First-principles data

DFT-HSE06 gives Zr incorporated on the vanadium sublattice (next to 3 F and 3 O) in V$_4$O$_3$F$_5$ in #44 (substitution level 1/12) a total spin magnetic moment of the cell of 26 μ_B.
DFT-r2SCAN predicts that a neutral As monovacancy (site 2 of 5) in Al$_6$As$_5$Sb in #156 (supercell of 48 atoms) (remark: doubtful: the moment doesn't fit the electron count, so bands are partly filled on this k-mesh) has a total spin magnetic moment of the cell of 0.778 μ_B and a maximum local spin moment of 0.064 μ_B.
DFT-r2SCAN predicts that Re incorporated on the Sc sublattice in 2H-ScCuO$_2$ in #194 (dopant: Re, 25%) has a total spin magnetic moment of the cell of 2 μ_B and a maximum local spin moment of 1.865 μ_B.
DFT-r2SCAN predicts that W substituting for Mg in karrooite (MgTi2O5) in Cmcm (1 in 6) has a total spin magnetic moment of the cell of 4 μ_B.